Task: estimate the LDA on r²SCAN+rVV10 geometries result for an isolated slab with 5 metal-atom layers built from bulk ferroelectric Pca21 Hf0.5Zr0.5O2 in the (111) orientation (polar axis c, Hf and Zr in alternate planes, at -3% biaxial strain, bare, faces named by its polarization as cut) (remark: not checked against measurements; the film left that phase as it relaxed, and what it became depends on the search).
Answer: excess energy per surface area (mean of both faces, relative to the equally strained crystal) 1.341 J/m², energy relative to the bulk monoclinic (P21/c) phase without strain 435.2 meV per cation and vacuum level at the polarization's positive face minus that at its negative face 0.35 eV

Q: What does r²SCAN+rVV10 give for a slab model of the orthorhombic Pbcn ZrO2 (001) surface (free-standing, 8 cation layers) (indices in the a, b, c = 5.0, 5.6, 5.2 Å setting, adsorbate-free) (remark: not checked against measurements; the Pbcn crystal isn't quite a minimum; the film left that phase as it relaxed, and what it became depends on the search)?
A: The excess energy per surface area (mean of both faces, relative to the crystal) is 1.657 J/m², the energy relative to the bulk monoclinic (P21/c) phase is 507.5 meV per cation and the magnitude of the difference between its faces' vacuum levels is 0.00 eV.

Task: estimate the r²SCAN+rVV10 result for a free-standing (111) film of 5 cation layers cut from polar orthorhombic (Pca21) HfO2 (polar axis c, with 2 × (F⁻ added on the positive face and O replaced by F on the negative face) per 45 Å² cell) (remark: not checked against measurements; includes the effect of the field from its faces' net charge).
Answer: excess energy per surface area (mean of both faces, relative to the crystal and free HF and H2O at 0 K) 0.646 J/m², energy relative to the bulk monoclinic (P21/c) phase and free HF and H2O at 0 K 225.8 meV per cation and energy change from the bare film (per pair of charges put on the faces, taking up HF and giving off H2O, negative if favorable) -3.132 eV